DFT results

compound, system, functional, remark, "ionisation energy (from the bulk band edge, mean of both faces) [eV]"
freestanding (010)-oriented monoclinic ZrO₂ (P21/c) thin film with a thickness of 6 cation layers, with 3 H2O taken up on each face per 27 Å² cell, r²SCAN+rVV10, the same calculation in HSE06 missed its lab check; some molecules are loosely bound and turn easily; sensitive to the arrangement of H; the k-mesh can miss a band edge, 5.78